First-principles data

Within r2SCAN, Ca4HfN4 (calcium hafnium nitride) (P-1) is found to have a calculated least direct gap of 1.73 eV and a calculated band gap with spin-orbit coupling of 1.63 eV.